Calculated properties

With r²SCAN+U, we obtain for CuHfF6 (space group I4/mmm) a theoretical smallest valence-to-conduction band separation at the same k-point of 3.06 eV and a theoretical band gap including spin-orbit coupling of 3.06 eV.

With DFT (r2SCAN), we obtain for Sr2NbO4 (space group I4/mmm) a mean Bader effective charge QB of Sr of 1.59 e, a mean Bader effective charge QB of Nb of 2.46 e and a mean Bader effective charge QB of O of -1.41 e.

With r²SCAN+rVV10, we obtain for Ba2PtGe (space group R3m) a mean Bader effective charge QB of Ba of 0.90 e, a mean Bader effective charge QB of Pt of -1.28 e and a mean Bader effective charge QB of Ge of -0.52 e.

Calculations on Zr2BCl2 (space group R-3m) with r²SCAN+rVV10 yield an interband imaginary permittivity ε″ at 3 eV of 4.5 and an interband imaginary permittivity ε″ at 5 eV of 7.6.

Calculations on CsRbGeI4 (space group I4mm) with r²SCAN+rVV10 yield a mean Bader atomic volume of cesium of 41.0 Å3, a mean Bader atomic volume of rubidium of 32.2 Å3, a mean Bader atomic volume of germanium of 18.5 Å3 and a mean Bader atomic volume of iodine of 52.3 Å3.

With DFT (r2SCAN), we obtain for V3Co5 (space group Cmmm) (remark: metallic, and in good metals electrons carry most of the heat) a K/G of 2.31, a longitudinal wave speed cL of 6.41 km/s, a transverse sound velocity of 3.36 km/s, an average speed of sound of 3.76 km/s, a θ_Debye of 496 K and a κL,min of 1.4 W/mK.

With DFT (r2SCAN), we obtain for La2Au3Al (space group Pmm2) a mean Bader atomic volume of lanthanum of 22.0 Å3, a mean Bader atomic volume of gold of 28.8 Å3 and a mean Bader atomic volume of aluminum of 14.6 Å3.

With DFT (r2SCAN), we obtain for V4Cr3 (space group Cm) a largest local spin moment inside an integration sphere of 1.64 μ_B.